A (100)-oriented surface of CoNi₂Si₆ (I4/mmm, tetragonal) (3.8 Å slab) was studied in PW91, where its density of states N(E) averaged over approximately E_F ± 0.2 eV equals 0.428 states/eV per atom.
The (100) surface of TiSi (Cmmm) (14.5 Å film) was studied in RPBE (remark: doubtful: the k-mesh, or the interpolation on it, may be too coarse), where its density of states N(E) averaged over approximately E_F ± 0.2 eV equals 0.703 states/eV per atom.
A (100)-oriented surface of Au₃Bi (Pmmn, orthorhombic) (6.8 Å slab) was studied in PBE (remark: doubtful), where its density of states N(E) averaged over approximately E_F ± 0.2 eV equals 0.407 states/eV per atom.
Within PBE, a (11-20)-oriented surface of CoCu (R-3m, rhombohedral) (3.7 Å slab) is found to have a density of states N(E) averaged over approximately E_F ± 0.2 eV of 1.121 states/eV per atom, a spin polarization near E_F of -69.68 % and a largest local spin magnetic moment μ_spin of 1.888 Bohr magnetons.
A (001)-oriented surface of Fe₂Ni₃ (Immm, orthorhombic) (19.0 Å slab) was studied in LDA, where its density of states N(E) averaged over approximately E_F ± 0.2 eV equals 0.981 states/eV per atom, its spin polarization near E_F equals -65.89 % and its largest local spin magnetic moment μ_spin equals 2.650 Bohr magnetons.
YTaSe₆ (Pm, monoclinic) was studied in LDA, where its density of states N(E) averaged over approximately E_F ± 0.2 eV equals 0.243 states/eV per atom.
Within PBEsol, the (100) surface of orthorhombic PtSi (Pnma) (8.4 Å film) is found to have a density of states N(E) averaged over approximately E_F ± 0.2 eV of 0.325 states/eV per atom.
Within r2SCAN+D3(BJ)-ATM, a (110)-oriented surface of ordered Ti₀.₅Zr₀.₅C (P4/mmm, tetragonal) (15.9 Å slab) is found to have a density of states N(E) averaged over approximately E_F ± 0.2 eV of 0.145 states/eV per atom.
A (010)-oriented surface of TiVO₄ (Cmmm, orthorhombic) (13.0 Å slab) was studied in RPBE, where its density of states N(E) averaged over approximately E_F ± 0.2 eV equals 0.357 states/eV per atom, its spin polarization near E_F equals 99.98 % and its largest local spin magnetic moment μ_spin equals 1.073 Bohr magnetons.
A (11-20)-oriented surface of NiAg (P-6m2, hexagonal) (5.5 Å slab) was studied in PBE, where its density of states N(E) averaged over approximately E_F ± 0.2 eV equals 1.205 states/eV per atom and its largest local spin magnetic moment μ_spin equals 0.531 Bohr magnetons.
rock-salt ZrN (Fm-3m) was studied in PBE, where its density of states N(E) averaged over approximately E_F ± 0.2 eV equals 0.338 states/eV per atom and its average Fermi velocity equals 10.11 10⁵ m/s.
Within PBE, a (110)-oriented surface of CaF2-type CoSi₂ (7.5 Å slab) is found to have a density of states N(E) averaged over approximately E_F ± 0.2 eV of 0.644 states/eV per atom.